ordered Hg₀.₈Zn₀.₂Te (space group Imm2) was studied in DFT-LDA (remark: doubtful), where its E_form equals -0.21 eV/atom.

Within DFT (PBEsol), a two-dimensional crystal of Mo₃Se₄S₂ (remark: doubtful: it includes the strain energy of another functional's geometry) is found to have an enthalpy of mixing from the two-dimensional end members MoSe₂ and MoS₂ of the same structure type of -3.301 meV/atom.

NbWSe₂S₂ (space group P3m1) was studied in PBE+D3(BJ), where its lattice constant a equals 3.287 Å and its unit cell dimension c equals 12.34 Å.

Within optB88-vdW, ordered W₀.₅Mo₀.₅O₃ (space group P4cc) is found to have a calculated width of the largest electronic gap close to E_F of 0.717 eV and a calculated ε(lowest unoccupied) − ε(highest occupied) of 0.717 eV.

In₅GaN₆(10-10) surface (space group P31m) (10.4 Å film) was studied in HSE06 hybrid DFT, where its calculated lowest direct bandgap equals 1.284 eV.

The (110) surface of YHg (space group Pm-3m) (15.6 Å film) was studied in r2SCAN meta-GGA, where its surface formation energy equals 1.02 J/m^2.

Within SevenNet-0+D3(BJ) (machine-learned potential), P substituting for S (site 4 of 4) in IrS2 (space group Pnma) (1 in 32) is found to have a substitution energy of -0.19 eV.

Within r2SCAN meta-GGA, an In atom occupying a Sn lattice site in full-Heusler TiCo₂Sn (1 in 8) is found to have a density of electronic states g(E) within roughly 0.4 eV on either side of the Fermi level of 0.296 states/eV per atom, a near-E_F spin polarization of 63.91 %, a total magnetization of the cell of 15 μ_B and a largest on-site spin moment of 1.217 μ_B.

Cl substituting for C in TiNbCN (space group R3m) (25% Cl) was studied in DFT (PBE), where its density of electronic states g(E) within roughly 0.4 eV on either side of the Fermi level equals 0.436 states/eV per atom.

LiPd(11-20) surface (space group P-6m2) (9.6 Å film) was studied in r2SCAN meta-GGA, where its electron work function equals 3.39 eV.

A two-dimensional crystal of HfVS₄ (space group P2/m) (2 layers) was studied in PBE+D3(BJ), where its cleavage energy E_cl equals 0.52 J/m^2.

Within DFT (PBEsol), In₃NAs₂ (space group I-4m2) is found to have a V/N of 23.3 Å³ per atom.

Ti₂Al₂CN (space group Imm2) was studied in PET-MAD-S 1.6 (machine-learned potential), where its E_form equals -0.68 eV/atom.

Within DFT (PBEsol), HfN(10-10) surface (space group P6₃/mmc) (5.4 Å film) is found to have a mean nearest-neighbour distance of 2.164 Å, a separation of the film's two opposite outermost atomic planes of 3.994 Å and a shortest interatomic distance of 2.145 Å.

Within DFT (PBEsol), RuIr(11-20) surface (space group P-6m2) (4.1 Å film) is found to have an electron work function of 4.90 eV.

Within PBE+D3(BJ), a neutral Cl vacancy (site 2 of 2) in AlCl₃ (space group C2/m) (under +2.4% of biaxial strain in the (001) plane, 32-atom cell) is found to have an average outward breathing displacement of the defect's nearest neighbours of -0.003 Å and a largest displacement of a host atom of 0.162 Å.